When the etch step (*Si)GeCl3 → *SiCl + GeCl2(g) (GeCl2 leaving; once the site has reacted with 2 HCl) on (2×1) Si0.5Ge0.5(100) with one chlorine atom chemisorbed on each atom of the surface dimers (at the Ge that starts bonded to Cl at 2.15, Cl at 2.15, Cl at 2.15 and Si at 2.43 Å, whose 2.15 Å bond breaks, whose 2.43 Å bond breaks, 1.22 nm² cell) is calculated with HSE06-D3(BJ)//r2SCAN+rVV10 (remark: r2SCAN+rVV10 missed its lab check on barriers; includes the strain of a crowded layer; one random arrangement of the alloy), the activation barrier is 0.93 eV.
We ran rev-vdW-DF2 on the band of the bend of OH bonded to Si (mixed with the Si-O stretch of OH bonded to Si; the 2nd highest in wavenumber of 3 such; one mode per cell) at the reacting site before the step (O)2Hf(NEtMe)2* + H2O → (O)2Hf(NEtMe)(OH)* + HNEtMe (earlier: Hf(NEtMe)4 binds at O-H and loses NEtMe as HNEtMe, then the grafted group loses NEtMe as HNEtMe to another O-H) on amorphous SiO2 with 4.1 OH per nm² (1.5 nm² cell) (remark: such values missed their lab check in r2SCAN+rVV10; one small patch, and a learned potential made the glass) and found that its harmonic wavenumber is 897 cm-1.
We ran HSE06 hybrid DFT on vanadium (V, which isn't a vacancy) on Y's site in cubic Y2O3 (Ia-3) (charge -1, spin 3/2, on the Y site with 6 O at a mean 2.28 Å, about S6 symmetry, nucleus: O with 3 Y at 2.22 to 2.28 Å and 1 V at 2.27 Å, 2.27 Å from the atom with the most spin, mean of 6 alike) and found that its net p spin on the atom (in its PAW sphere) is 0.003 electrons.
When the Y_Zr-N_O complex in ordered Hf0.5Zr0.5O2 (Pc, no. 7) (an ordered alloy, in its lowest form at each charge) is calculated with HSE06 hybrid DFT (remark: not checked against measurements), the lowest principal value of the elastic dipole (positive if it expands the crystal) (charge +2, Fermi level at the valence band top) is 10.2 eV, the middle principal value of the elastic dipole (positive if it expands the crystal) (charge +2, Fermi level at the valence band top) is 18.1 eV and the highest principal value of the elastic dipole (positive if it expands the crystal) (charge +2, Fermi level at the valence band top) is 20.1 eV.
When one silicon atom on free-standing monolayer hexagonal BN with a four-atom pore made by removing one N and its three neighbours is calculated with RPBE-D3(0) on r2SCAN+rVV10 geometries (remark: barely checked against measurements), the binding energy (at its deepest site, against the free atom, positive if bound) is 7.24 eV and the energy relative to an adatom on the pristine sheet (at its deepest site) is -6.58 eV.
When a Ga atom (neighbours O at 1.83, 1.85, 1.96 and 1.99 Å; nearest metal Zn at 2.68 Å; 2.74 Å from the defect) at an O vacancy (charge +2; the missing O was bonded to 3 Ga; nearest metals Ga at 2.7 Å, Ga at 2.7 Å, Ga at 3.3 Å, Zn at 3.3 Å and Ga at 3.3 Å) in amorphous gallium-zinc oxide (2:1 Ga:Zn) is calculated with LAK on r2SCAN geometries (remark: such values missed their lab check; a learned potential made the glass), the quadrupole coupling C_Q of ⁷¹Ga is 21.5 MHz and the field-gradient asymmetry η is 0.81.
When a Zn atom (with a share of the trapped electrons; neighbours O at 1.96, 2.10 and 2.13 Å; nearest metal Ga at 2.59 Å; 1.66 Å from the defect) at an O vacancy (charge 0; the missing O was bonded to 2 Ga and 1 Zn; nearest metals Ga at 1.6 Å, Zn at 1.7 Å, Ga at 2.8 Å, Zn at 3.0 Å and Ga at 3.2 Å) in amorphous gallium-zinc oxide (1:1 Ga:Zn) is calculated with r2SCAN meta-GGA (remark: not checked against measurements; a learned potential made the glass; with the core hole its sign may differ), the initial-state Zn 1s binding-energy shift (relative to its element's mean in the defect-free film) is 0.63 eV and the initial-state Zn 1s binding-energy shift (relative to the same atom without the defect) is 0.45 eV.
We ran r2SCAN meta-GGA on an O atom (bonded to 1 In, 1 Ga and 2 Zn; 2.10 Å from the defect) at an O vacancy with one H 4.3 Å away (charge +1; as H on metal; the missing O was bonded to 3 Ga and 1 Zn; the metals nearest to the vacant site are Ga at 2.1 Å, Zn at 2.2 Å, Ga at 2.4 Å, Ga at 2.5 Å and Ga at 3.1 Å) in low-density a-InGaZnO4 (ρ = 5.53 g/cm³) (remark: such values missed their lab check; a learned potential made the glass; the structure isn't a minimum in HSE06) and found that its quadrupole coupling C_Q of ¹⁷O is -1.94 MHz and its field-gradient asymmetry η is 0.43.
When the aqueous conversion of [Hf(C6H4O2)2(H2O)3] (distorted pentagonal bipyramidal, singlet, ligand bound by 4 phenolic O) to [Hf(C6H4O2)(C6H5O2)(OH)(H2O)2] (pentagonal bipyramidal, singlet, ligand bound by 3 phenolic O and 1 phenolic OH, protonated at coordinated phenolic O) (balanced by liquid water; ligand, in any protonation state: catecholate) is calculated with r2SCAN-D4/SMD//B3LYP-D4 with no outer waters (remark: not checked against measurements), the standard Gibbs energy change at 25 °C is 6.5 kJ/mol.
When randomly placed V atoms on Ni sites in NiSi (Pnma) (12.0 per 100 lattice sites, or 24% of the Ni sites, begun with parallel moments) is calculated with r2SCAN on PBEsol geometries (remark: some moments ended antiparallel, which may not be the lowest order; a cell changed shape, which a film might not allow; this functional tends to overestimate metals' moments), the mean size of an atom's magnetic moment is 0.08 μB and the largest size of an atom's magnetic moment is 1.08 μB.
When an O atom (bonded to 1 In and 2 Ga; 3.98 Å from the defect) at an O vacancy holding two H (charge 0; as two H on metals; the missing O was bonded to 3 In and 1 Ga; nearest metals In at 2.1 Å, Ga at 2.2 Å, In at 2.3 Å, In at 2.4 Å and In at 3.3 Å) in amorphous In-Ga oxide (In:Ga = 3:1) is calculated with HSE06 on r2SCAN geometries (remark: such values missed their lab check; a learned potential made the glass), the quadrupole coupling C_Q of ¹⁷O is 4.49 MHz.
When a surface Hf atom (bonded to 4 O and 2 F, and to F of the adsorbate; 0.9 Å below the adsorbate-free surface's top heavy atom) beside reacted MoF6 (split into F5Mo (on Hf and O) and F (on Hf)) on fluorine-terminated m-HfO2(001) with a bridging F density of 7.6 nm⁻² (coverage 0.95 per nm²) is calculated with r2SCAN+rVV10 (remark: one of several forms of this termination; the surface is metastable, as it has a lower form; other products may be lower), the shortest bond length Hf-O is 2.03 Å, the longest bond length Hf-O is 2.34 Å, the shortest bond length Hf-F is 2.05 Å, the longest bond length Hf-F is 2.09 Å and the bond length Hf-F (to the adsorbate) is 1.91 Å.
We ran r2SCAN with semicore states on an In atom (bonded to 6 O at 2.07 to 2.58 Å) in amorphous indium-zinc oxide (5:1 In:Zn) (defect-free, quenched sample 4) (remark: such values missed their lab check, which had only other elements; a learned potential made the glass) and found that its quadrupole coupling C_Q of ¹¹⁵In is 164 MHz.
We ran r2SCAN on HSE06 geometries on Fe on Ga's site next to Zn on Ga's site in β-Ga2O3 (C2/m) (charge 0, spin 2, on the Ga site with 4 O at a mean 1.84 Å and the Ga site with 6 O at a mean 2.00 Å, about C1 symmetry, nucleus: Fe with 6 O at 1.75 to 2.13 Å, part of the defect and with the most spin) (remark: transition-metal guests' couplings missed their lab check; the orbital term is left out, and may be large) and found that its isotropic ⁵⁷Fe hyperfine coupling a is -14.8 MHz and its axial ⁵⁷Fe hyperfine coupling b (A∥ = a + 2b) is -3.93 MHz.
When the Si_Ga defect near the interface of Si3N4 with the polar faces of Al0.25Ga0.75N (5.8 Å into the Al0.25Ga0.75N from interface 1, the metal face, (0001), of Al0.25Ga0.75N against Si3N4, at a site bonded to 4 N) is calculated with HSE06 hybrid DFT (remark: one site in one model; shallow levels aren't counted), the stable charge across the gap of Al0.25Ga0.75N is 1 e.
We ran LAK on r2SCAN geometries on GaAlAs2 (P-4m2) containing 1.4×10²¹ Cd atoms/cm³ in place of 12.5% of the Ga atoms (ordered alloy, periodic array of neutral dopants, at the undoped r2SCAN lattice, no spin-orbit coupling) (remark: not checked against measurements) and found that its number of free holes per dopant is 1.
When a Ga atom (bonded to 5 O; 2.55 Å from the defect) at interstitial H (charge +1; as a hydroxyl; nearest metals Zn at 2.5 Å, Ga at 2.5 Å, Ga at 2.6 Å, Zn at 2.6 Å and Ga at 2.7 Å) in a-InGaZnO (In:Ga:Zn = 1:4:1) is calculated with r2SCAN meta-GGA (remark: not checked against measurements; a learned potential made the glass; without the cell's charged background, about 0.2 eV higher per unit of positive charge; with the core hole its sign may differ), the initial-state Ga 1s binding-energy shift (relative to its element's mean in the defect-free film) is -0.16 eV and the initial-state Ga 1s binding-energy shift (relative to the same atom without the defect) is 0.24 eV.
When an O atom (bonded to 3 In and 1 Zn; 3.99 Å from the defect) at an O vacancy holding one H (charge +1; as H on metal; the missing O was bonded to 4 In; nearest metals In at 2.1 Å, In at 2.3 Å, In at 2.3 Å, In at 2.5 Å and In at 3.1 Å) in a-InGaZnO (In:Ga:Zn = 3:1:1) is calculated with r2SCAN meta-GGA (remark: not checked against measurements; a learned potential made the glass; without the cell's charged background, about 0.2 eV higher per unit of positive charge; with the core hole its sign may differ), the initial-state O 1s binding-energy shift (relative to its element's mean in the defect-free film) is 0.01 eV and the initial-state O 1s binding-energy shift (relative to the same atom without the defect) is -0.08 eV.
When 4-layer GaS with stacking sequence AbbA-BccB-CaaC-AccA (sites lettered from the bottom, anions in capitals) is calculated with rev-vdW-DF2 with spin-orbit coupling (remark: not checked against measurements), the share of the conduction band minimum on layer 1 from the bottom is 22 %, the share of the conduction band minimum on layer 2 from the bottom is 32 %, the share of the conduction band minimum on layer 3 from the bottom is 29 % and the share of the conduction band minimum on layer 4 from the bottom is 17 %.
We ran harmonic transition-state theory on rev-vdW-DF2 on the reaction ZrCp2* → Zr(Cp)* + (Cp)* on Al-terminated D023-ZrAl3(110) (remark: this method missed its lab check on barriers; the saddle is mainly another motion than the bond's breaking) and found that its log10 of the forward rate constant in s⁻¹ (200 °C) is 9.6, its log10 of the forward rate constant in s⁻¹ (300 °C) is 10.2, its log10 of the forward rate constant in s⁻¹ (400 °C) is 10.7 and its log10 of the backward rate constant in s⁻¹ (300 °C, per site at unit coverages) is 5.9.
We ran HISS on an O vacancy with added H near the interface of amorphous La2O3 on amorphous SiO2 (1.8 Å into the amorphous La2O3 from interface 1) (remark: one site in one model; the glass itself may hold the carrier; the same calculation in HSE06 missed its lab check) and found that its transition level above valence band of amorphous La2O3 (+1/0) is 4.70 eV and its transition level above valence band of amorphous La2O3 (0/-1) is 4.91 eV.
When the V_Si-P_Si complex in 3C-SiC (F-43m, no. 216) (3C polytype, charge 0, spin 3/2, about Cs symmetry, nucleus: Si with 4 C at 1.84 to 1.90 Å, 1.84 Å from the atom with the most spin, mean of 2 alike) is calculated with HSE06 hybrid DFT (remark: the isotropic part lacks core polarization), the principal ²⁹Si hyperfine value (smallest in size) is 9.70 MHz, the principal ²⁹Si hyperfine value (middle in size) is 9.96 MHz and the principal ²⁹Si hyperfine value (largest in size) is 10.4 MHz.
When an ordered monolayer of the alkyne C14H26 (R-C≡CH → RCC* + ½ H2, R = dodecyl) on clean nickel (111) surface (3.85 molecules per nm², 1 per cell) is calculated with r2SCAN+rVV10 on rev-vdW-DF2 geometries (remark: this kind of calculation missed its lab check; such changes were mostly too negative), the change in work function on coating is -1.24 eV.
We ran CCSD(T)//ωB97X-D3(BJ) on the gas-phase oxidative addition of HF to Rh(acac) to give RhH(acac)F (acac: acetylacetonate) (remark: the same calculation in ωB97M-V missed its lab check on transition metals' reaction enthalpies; a ground state's spin is unsure) and found that its reaction enthalpy at 298 K is -94.8 kJ/mol.
We ran r2SCAN meta-GGA on In_i migration in CaF2 (Fm-3m, no. 225) (path: the lowest for long-range travel, charge +1) (remark: depends on the cell's size; not checked against measurements) and found that its migration barrier is 1.67 eV.
We ran HSE06-D3(BJ)//r2SCAN+rVV10 on the reaction Co* + 2 F* + 2 CH4(g) → Co vacancy + Co(CH3)2(g) + 2 HF(g) at a top Co atom (originally bonded to 5 F) on CoF2(110) (1.25 nm² cell) (remark: r2SCAN+rVV10 missed its lab check on which materials etch) and found that its overall reaction energy per atom removed is 7.07 eV.
We ran rev-vdW-DF2 on antiparallel bilayer PtS2 sliding from AbC AcB to AbC BaC stacking (at -4% biaxial strain, sites lettered from the bottom, anions in capitals) (remark: not checked against measurements; this method probably binds layers somewhat too strongly) and found that its interlayer binding energy is 19.79 meV/Å², its sliding barrier is 18.87 meV per unit cell and its sliding barrier per area is 1.880 meV/Å².
We ran r2SCAN+rVV10 on the band of the rock of SH2 bonded to Zn (mixed with the wag of SH2 bonded to Zn; 3 modes per cell) at the reacting site before the step S-H* + MoO2Cl2 → S-MoO2Cl* + HCl on zinc-blende ZnS(110) with 1 ML of H2S (one per surface Zn), one-third dissociated into SH and H (1.2 nm² cell) and found that its harmonic wavenumber of the band's lowest mode is 586 cm-1, its harmonic wavenumber of the band's highest mode is 603 cm-1, its harmonic wavenumber (as seen by a field normal to the surface) is 592 cm-1 and its harmonic wavenumber (as seen by a field parallel to the surface) is 602 cm-1.
We ran r2SCAN+rVV10 on Zn/W co-substituted Pca2₁ Hf0.5Zr0.5O2 (Zn on 3.12% of cation sites, W on 3.12% of cation sites) (stress-free, one quasi-random Hf15Zr15ZnWO64 cell) (remark: not checked against measurements) and found that its mean optical permittivity is 4.96.
When a single He atom inserted into amorphous Ti37Al27C36 (in one cell, at the highest saddle of the easiest endless path, with nearby atoms Al 2.14, Al 2.15, Al 2.20, C 2.24, C 2.35, Ti 2.51, Ti 2.53, Ti 2.95, Ti 3.17, Ti 3.20 Å away, without zero-point energy) is calculated with RPBE on rescaled r2SCAN geometries (remark: not checked against measurements; a site's energy may be too low, if the glass itself settled; a cell of the glass isn't fully settled; the settled glass's own saddles weren't calculated, which makes the barrier unsure; a most stable site has a host atom moved to another place, and a lower one may have been missed; for H in metallic glasses such barriers are mostly above the measured ones; a learned potential made the glass), the activation energy of diffusion is 1.14 eV.
We ran r2SCAN meta-GGA on Al on Zn's site next to Cu on Zn's site in wurtzite ZnO (P63mc) (charge +1, Cs symmetry, local vibrational mode: the 4th highest of 7, mostly of atoms other than the defect's Al) and found that its share of the mode's kinetic energy (on an O 1.80 Å from the defect's Al) is 0.32, its share of the mode's kinetic energy (on an O 1.79 Å from the defect's Al, the higher in share of 2 such) is 0.27, its share of the mode's kinetic energy (on an O 1.79 Å from the defect's Al, the lower in share of 2 such) is 0.26, its share of the mode's kinetic energy (on an O 1.77 Å from the defect's Al) is 0.10 and its share of the mode's kinetic energy (on the defect's Al) is 0.02.
When the elementary step Al(CH3)2Cl* → Al(CH3)2* + Cl* on Al3Sc(111) (Al/Sc termination, N(CH3)2 precoverage 4.3 nm⁻²) (1.16 nm² cell) is calculated with rev-vdW-DF2 (remark: this method missed its lab check on clean surfaces' barriers; the barrier may be far too high, as the path may not begin at the reactant's lowest pose; the surface itself rearranges; the layer rearranges into a higher form than its reference, and a lower one may exist; a lower path, on which other bonds change too, may exist; any barrier to entering the layer is left out), the energy of the transition state relative to the gas-phase reactant is 0.06 eV.